First-principles data

compound, space group, theory, result
Ta4SiB, P4/mcc, DFT-r2SCAN, shear modulus μ 161 GPa; Young's modulus (Y) 396 GPa; transverse contraction ratio 0.23; density 14.3 g/cm3; bulk modulus −V(∂P/∂V) 242 GPa; universal elastic anisotropy index 0.07
rhombohedral Ca4Ag2Zn, R-3m, DFT-r2SCAN, CIELAB lightness L* 84; a* value 6; yellowness (b*) 19; C* value in CIELAB color space 20
monoclinic C5H12ClN3O2, P21, r2SCAN+rVV10, electron DOS mass m_de 6.5 m_e; electron effective density of states (Nc) at room temperature 4.2e+20 per cm³; energy distance from the lowest conduction band to the next 0.21 eV; effective mass of holes 8.3 m_e; effective hole mass for density of states calculations 12 m_e; valence band effective density of states N_v at room temperature 1e+21 per cm³
monoclinic Eu2O2(SO4), C2/c, DFT-r2SCAN, formation energy -2.6 eV atom⁻¹
La3Au4Si2, C2/m, DFT-r2SCAN, ε_2 at 3 eV excluding the intraband (Drude) term 8.2; ε_2 at 5 eV excluding the intraband (Drude) term 9.6
monoclinic RbS2IO8, C2/m, DFT-r2SCAN, formation energy -1.3 eV atom⁻¹
monoclinic ZrSn2F8, C2/m, DFT-HSE06, calculated min. direct gap 5.11 eV; calculated SOC-corrected band gap 5.03 eV; calculated direct band gap with SOC 5.09 eV
CaPt3P, P4mm, DFT-r2SCAN, reflectivity for light of wavelength 450 nm 56 %; reflectivity for light of wavelength 550 nm 57 %; reflectivity for light of wavelength 633 nm 63 %; reflectivity for light of wavelength 650 nm 66 %
Cs2CaMnBr6, P-3m1, r2SCAN+U+rVV10, paramagnetic Curie–Weiss temperature -6.4 K
orthorhombic RbTaWO6, Ima2, DFT-r2SCAN, Rb 4p PDOS per atom integrated over occupied states 6.0; VBM-referenced center of mass of the occupied Rb 4p partial DOS -8.85 eV; Ta 5d PDOS per atom integrated over occupied states 2.3; VBM-referenced center of mass of the occupied Ta 5d partial DOS -3.39 eV; W 5d PDOS per atom integrated over occupied states 3.0; VBM-referenced center of mass of the occupied W 5d partial DOS -4.16 eV
rhombohedral Pd3PtAg3, R-3, DFT-r2SCAN, reflectivity for light of wavelength 450 nm 57 %; reflectivity for light of wavelength 550 nm 61 %; reflectivity for light of wavelength 633 nm 63 %; reflectivity for light of wavelength 650 nm 64 %
hexagonal Ti3N2S, P63/mmc, DFT-r2SCAN, mean Ti Bader volume 8.4 Å3; mean N Bader volume 11.8 Å3; mean S Bader volume 18.0 Å3
trigonal NaPdTeO6, P-31c, DFT-r2SCAN, Pd 4d PDOS per atom integrated over occupied states 7.7; occupied Pd 4d band center relative to the Fermi level -4.06 eV; Te 5s PDOS per atom integrated over occupied states 0.7; occupied Te 5s band center relative to the Fermi level -9.29 eV; Te 5p PDOS per atom integrated over occupied states 1.2; occupied Te 5p band center relative to the Fermi level -5.19 eV
cubic ScNbCr4, F-43m, DFT-r2SCAN, zz component of the Sc electric-field-gradient tensor in its principal axis system 0.44 ×10²¹ V/m²; scandium electric field gradient (EFG) asymmetry parameter 0.17; Sc quadrupolar coupling magnitude 2.33 MHz; maximum scandium nuclear quadrupole resonance (NQR) frequency 0.498 MHz; zz component of the Nb electric-field-gradient tensor in its principal axis system -2.52 ×10²¹ V/m²; niobium electric field gradient (EFG) asymmetry parameter 0.48
hexagonal PuRhGa, P-62m, DFT-r2SCAN, Ga 4s PDOS per atom integrated over occupied states 1.0; occupied Ga 4s band center relative to the Fermi level -6.52 eV; Ga 4p PDOS per atom integrated over occupied states 1.8; occupied Ga 4p band center relative to the Fermi level -2.74 eV
rhombohedral K4PaNp3S8, R-3m, r2SCAN+rVV10, DOS at the Fermi level (SOC included) 0.45 per eV per atom